Calculated properties

With SCAN+rVV10, we obtain for Ba1 Ca2 O5 Sr2 (No. 12) (remark: doubtful: it includes the strain energy of another functional's geometry) a formation energy of -3.09 eV atom⁻¹.

With HSEsol, we obtain for Y3InO6 (R3) a K0 of 162 GPa.

Calculations on ordered ScW₀.₅Mo₀.₅ (No. 99) with PET-OMat-S (machine-learned potential) yield an elastic stiffness c44 of 47.15 GPa, a polycrystalline Poisson's ratio ν (Hill average) of 0.264, a polycrystalline longitudinal sound velocity of 4.622 km s⁻¹, a transverse wave speed cT in a polycrystalline solid of 2.616 km s⁻¹ and a Debye temperature ΘD from the average sound velocity of 320.6 K.

Calculations on Ta2TiSi2C5 (P3m1) with OFR2 yield a N(E) within ~0.2 eV of EF of 0.319 states/eV per atom.

With GFN1-xTB (tight binding), we obtain for InGa2P3 (C2221) a cell volume per atom of 23.4 Å^3/atom.

With DFT-r2SCAN, we obtain for α-TiPt (+3.38% [100]/[010] shear strain) a mean nearest-neighbor separation of 2.701 Å, a smallest first-neighbour distance of titanium of 2.701 Å and a first-shell Ti bond distance (max.) of 3.000 Å.

Calculations on NaGdSe2 (R-3m) (-2.4% biaxial strain in the (0001) plane, other dimensions held) with BLYP+U yield a highest spin magnetic moment among all atomic sites of 6.865 μB.

Calculations on S6 Ta1 Ti1 V1 (No. 156) with rVV10 yield a lowest optical phonon frequency at Γ (imaginary shown as negative) of -48.74 1/cm.